Computed values

Calculations on the etch step (*N)2(*NH)Si(OCH3) + H2O(g) → (*N)2Si(OCH3)(OH)···*NH2 (H2O adding across the Si-N back bond (to *NH)) on β-Si3N4(0001) with 6.0 NH2 and 6.0 NH per nm² (1.50 nm² cell) with rev-vdW-DF2//r2SCAN+rVV10 (remark: r2SCAN+rVV10 missed its lab check on barriers) yield an activation energy E_a with respect to the adsorbed reactant state of 1.86 eV, a TS energy relative to isolated reactants of 1.38 eV and a reverse barrier of 0.57 eV.
With optB88-vdW//r2SCAN+rVV10, we obtain for the reaction [C4H9O3P]H* + Hf(OtBu)4 → [C4H9O3P]Hf(OtBu)3* + tBuOH (Hf(OtBu)4 = tetrakis(tert-butoxo)hafnium) at a full inhibitor layer of butylphosphonic acid (bound by BuPO3H2 + OH* → PC4H10O3* + H2O; 3.3 per nm²), less one molecule per cell, on a-HfO2 with an OH site density of 6.7 sites/nm² (lateral cell area: 1.19 nm²) (remark: not checked against measurements; crowded by its periodic images; one patch of a glass that a learned potential made) a reaction barrier from the adsorbed state of 0.84 eV.
Calculations on the reaction O-H* + Hf(MeCp)2Me(OMe) → O-Hf(MeCp)2Me* + MeOH (first ligand exchange) on α-cristobalite SiO2(101) terminated by 4.9 non-geminal single silanol groups per nm² (1.63 nm² slab cell) with ωB97M-V//r2SCAN+rVV10 (remark: r2SCAN+rVV10 missed its lab check on barriers) yield an energy barrier measured from the adsorbed state of 0.45 eV, an E_TS relative to separated reactants of -0.73 eV, a reverse barrier height with respect to the products in their adsorbed state of 0.77 eV and a ΔE‡_overall, largest rise from any state to a subsequent one, desorption step included of 0.69 eV.
With r2SCAN+rVV10, we obtain for the etch step (*Si)2(*SiBr)SiBr + Br2(g) → (*Si)2SiBr2 + *SiBr2 (Br2 breaking the Si-Si dimer bond) on Si(100) 2×1 with both atoms of every dimer bearing one Br (lateral cell area of 1.18 nm²) (remark: this method missed its lab check on barriers; a lower path may exist) an energy barrier from the adsorbed state of 0.98 eV, a transition state energy with respect to the separated reactants of 0.74 eV and a max_(i<j) (E_j − E_i) along the reaction path of 0.98 eV.
Calculations on the reaction O-H* + MoCp2H2 → O-MoH(C5H5)2* + H2 (MoCp2H2 = bis(cyclopentadienyl)dihydridomolybdenum) on a-Al2O3 with an OH site density of 7.2 sites/nm² (lateral cell area: 1.11 nm²) with HSE06-D3(BJ)//r2SCAN+rVV10 (remark: r2SCAN+rVV10 missed its lab check on barriers; one patch of a glass that a learned potential made; the slab has a lower form) yield a reaction barrier from the adsorbed state of 2.77 eV and an E_TS relative to the separated reactants of 1.53 eV.
Calculations on the etch step *NbBr + *Br → NbBr2(g) (the Nb is an adatom, and takes Br from the terrace) on Nb(110) with 3.3 Br per nm² on its terrace (1.23 nm² cell) with r2SCAN+rVV10 (remark: not checked against measurements) yield an energy barrier of 0.01 eV and an energy barrier of the back reaction from the adsorbed products of 0.15 eV.
With HSE06-D3(BJ)//r2SCAN+rVV10, we obtain for the reaction Cl* + H* → HCl(g) (recombinative desorption) with one atom from each of two neighbouring top atoms that aren't dimerised (SiH-Cl and SiH-H) on otherwise H-covered Si/Ge(001)-(2×1) with 1 ML Si (2.56 nm² slab cell) (remark: r2SCAN+rVV10 missed its lab check on barriers; a lower path may exist) an activation energy E_a of 2.20 eV and a reverse barrier height with respect to the products in their adsorbed state of 1.35 eV.
With r2SCAN+rVV10, we obtain for the etch step HCl(g) → Cl (on 1 Si) + H (on 1 Co and 1 Si) (HCl breaking its H-Cl bond) on bare CoSi2(111), ending in a Si-Co-Si trilayer (1.10 nm² cell) (remark: not checked against measurements) an energy barrier from the adsorbed state of 0.19 eV, a transition state energy with respect to the separated reactants of -0.02 eV and a reverse barrier of 1.66 eV.
Calculations on the reaction Ru(tmm)(CO)3 → Ru(tmm)(CO)2* + CO (Ru(tmm)(CO)3 = tricarbonyl(trimethylenemethane)ruthenium) on amorphous TiO2 with 4.1 OH per nm² (1.46 nm² cell) with HSE06-D3(BJ)//r2SCAN+rVV10 (remark: r2SCAN+rVV10 missed its lab check on barriers; a lower path may exist; one patch of a glass that a learned potential made) yield a reaction barrier from the adsorbed state of 1.83 eV and an E_TS relative to the separated reactants of 0.80 eV.
Calculations on the etch step (*Ge)2(*GeH)GeH + HF(g) → (*Ge)2(*GeH)GeF + H2(g) (HF replacing H) on Ge(100)-2×1 with the dangling bond of every dimer atom saturated by one H (periodic slab with a lateral area of 1.28 nm²) with HSE06-D3(BJ)//r2SCAN+rVV10 with a ωB97M-V cluster correction (remark: r2SCAN+rVV10 missed its lab check on barriers) yield an activation energy E_a with respect to the adsorbed reactant state of 1.63 eV, a TS energy relative to isolated reactants of 1.45 eV and an energy barrier for the back reaction from the adsorbed product complex of 1.80 eV.
With rev-vdW-DF2//r2SCAN+rVV10, we obtain for the etch step *RuCl2 + *Cl → RuCl3(g) (the Ru is an adatom, and takes Cl from the terrace) on Ru(0001) whose terrace holds 1.0 Cl atoms per nm² (lateral cell area of 1.01 nm²) (remark: not checked against measurements; its electronic state is in doubt; the products lie above the transition state; the saddle covers only part of the step; the saddle may be that of another motion) an energy barrier of 0.69 eV.